[MACE-MPA-0 (machine-learned potential)] cubic ruthenium antimonide (Ru3Sb) in Pm-3m, neutral Sb-on-Ru antisite defect (SbRu), 32-atom cell, Sb-rich: energy of formation = 0.3 eV
[PBEsol] B2 IrAl in Pm-3m, neutral vacancy on the Al sublattice (VAl), 32-atom cell, Al-rich: energy of formation = 2.1 eV